DFT results

When Pt replacing Ge in quartz-type GeO2 (1/9 substitution) is calculated with GGA-PBEsol, the energy of substitution is 6.62 eV.
We ran r²SCAN on Ru replacing Cu in stannite CdCu2Se4Sn (space group #121) (1/8 substitution) and found that its cell parameter a is 5.895 angstrom, its c is 11.40 angstrom, its mean distance between the dopant and its 4 nearest neighbours is 2.394 angstrom and its atomic volume change ΔΩ/Ω0 is 0.781 %.
We ran MACE-MPA-0 (machine-learned potential) on Co replacing Cr in AlCr4W (space group #216) (1/16 substitution) and found that its energy of substitution is 0.10 eV.
When P substituting for S (next to 6 Ca) in Ca2MgS3 (space group P-3m1) (1 in 12) is calculated with r²SCAN, the cell parameter a is 3.908 angstrom, the c is 9.689 angstrom, the mean distance between the dopant and its 6 nearest neighbours is 2.856 angstrom and the atomic volume change ΔΩ/Ω0 is 0.779 %.
When substitutional Ti in Ge (space group #164) (1/36 substitution) is calculated with r2SCAN+rVV10, the theoretical width of the largest electronic gap close to EF is 0.356 eV and the theoretical gap between the highest occupied and lowest unoccupied levels is 0.356 eV.
When Ag substituting for Ge in ilmenite-type ZnGeO3 (space group R-3) (1 in 8) is calculated with r²SCAN, the theoretical width of the largest electronic gap close to EF is 1.536 eV and the theoretical gap between the highest occupied and lowest unoccupied levels is 0.000 eV.
We ran GGA-PBEsol on neutral interstitial N in O12Sr3Ta4 (space group #204) (cell size N_atoms = 38) and found that its electronic density of states near the Fermi level (within about 0.4 eV) is 0.091 states/eV per atom.
We ran r²SCAN on a (100) film of Co3PtNi2 (about 11 Å thick (on the ordered crystal's own axes), with Pd for the outermost Ni) and found that its vacuum work function is 4.53 eV.
We ran r²SCAN on a (100) slab of HoPd2Si2 (space group #139) (4.1 Å thin film) (remark: doubtful: the cell isn't fully relaxed) and found that its vacuum work function is 4.25 eV.
We ran HSE06 on the (11-20) surface of BaRhPd2Ga4 (space group R-3m) (10.6 Å film) and found that its theoretical band-gap energy is 0.00 eV.
We ran PET-MAD-S 1.6 (machine-learned potential) on Be2HgTe4Zn (space group #156) and found that its K0 is 48 GPa.
We ran GGA-PBEsol on a (010) slab of B2MoSc (space group #38) (4.9 Å thin film) and found that its electronic density of states near the Fermi level (within about 0.2 eV) is 0.924 states/eV per atom.
We ran HSE06 on neutral antisite Cd on the S sublattice in CdMgS2 (space group #115) (cell size N_atoms = 32) and found that its theoretical width of the largest electronic gap close to EF is 2.491 eV and its theoretical gap between the highest occupied and lowest unoccupied levels is 0.651 eV.
When a neutral Ti-on-Ni antisite in TiNiZnIn (space group F-43m) (32-atom cell) is calculated with r²SCAN, the electronic density of states near the Fermi level (within about 0.4 eV) is 0.487 states/eV per atom.
We ran r²SCAN on neutral interstitial C in CoInZnZr (space group #216) (cell size N_atoms = 32) and found that its electronic density of states near the Fermi level (within about 0.4 eV) is 0.414 states/eV per atom, its spin polarization near EF is -36.46 %, its total magnetic moment per cell is 4.255 Bohr magnetons and its highest spin magnetic moment among all atomic sites is 1.357 Bohr magnetons.
When Cl replacing S (site 3 of 7) in P2S7 (space group #2) (1/28 substitution) is calculated with LDA (remark: doubtful), the theoretical width of the largest electronic gap close to EF is 0.606 eV.
We ran GGA-PBEsol on a neutral Hf interstitial in Hf4S9SeZr (space group #156) (60-atom supercell, referenced to the pure elements) (remark: doubtful: it includes the strain energy of another functional's geometry) and found that its energy of formation is -1.48 eV.
When Cl7Mo2O2Tl (space group #2) is calculated with PBEsol+DMFT, the maximum long-time d-shell magnetic moment in the paramagnetic phase is 0.919 Bohr magnetons and the maximum instantaneous local moment of a d shell is 1.736 Bohr magnetons.
We ran LDA+U on LiNbO3-type MgO3Ti (space group #161) and found that its average electron effective mass is 1.59 mₑ.
We ran r²SCAN on Hg substituting for Ga in ScCu9Ga2 (space group C2/m) (1 in 6) and found that its energy of substitution is 0.35 eV.
When a neutral vacant Co site (site 3 of 3) in Co2FeHf3 (space group #164) (cell size N_atoms = 36) is calculated with r²SCAN, the electronic density of states near the Fermi level (within about 0.4 eV) is 0.475 states/eV per atom, the spin polarization near EF is 41.11 %, the total magnetic moment per cell is 10.71 Bohr magnetons and the highest spin magnetic moment among all atomic sites is 1.296 Bohr magnetons.
We ran r²SCAN on Ir substituting for Cu in Cu3Sn (space group P63/mmc) (1 in 18) and found that its cell parameter a is 5.521 angstrom, its c is 4.289 angstrom, its mean distance between the dopant and its 12 nearest neighbours is 2.727 angstrom and its atomic volume change ΔΩ/Ω0 is 0.769 %.
When Cu replacing Ca in cubic pyrochlore Ca2Nb2O7 (1/8 substitution) is calculated with HSE06 (remark: doubtful: it includes the strain energy of another functional's geometry), the energy of substitution is 5.69 eV.
When a (100) slab of Ir2La5Zn5 (space group #12) (11.5 Å thin film) is calculated with r²SCAN, the electronic density of states near the Fermi level (within about 0.2 eV) is 0.844 states/eV per atom.
We ran AM05 on a (100) slab of Pd2Si2Sr (space group #139) (8.5 Å thin film) and found that its vacuum work function is 3.38 eV.
When a (110) slab of AsPdRu (space group #216) (10.1 Å thin film) is calculated with GGA-PBEsol, the surface energy is 1.62 J m⁻².
We ran r2SCAN+rVV10 on Sn substituting for Nb in TiNb2Mo (space group Fm-3m) (1 in 32) and found that its electronic density of states near the Fermi level (within about 0.4 eV) is 1.281 states/eV per atom.
We ran SevenNet-0 (machine-learned potential) on Hf substituting for Nb in NbRh (space group P4/mmm) (1 in 16) and found that its energy of substitution is -0.88 eV.
When a (11-20) slab of Hf3N4 (space group #166) (8.5 Å thin film) is calculated with HSE12, the ionization energy is 3.90 eV.
When AsGa2P (space group #123) is calculated with MACE-MPA-0 (machine-learned potential), the K0 is 85 GPa.
When a (001) slab of ErGeSn (space group #63) (4.0 Å thin film) is calculated with MACE-MPA-0 (machine-learned potential), the surface energy is 0.93 J m⁻².
We ran HSEsol on S2Se2SnZn2 (space group #3) and found that its theoretical band-gap energy is 1.62 eV.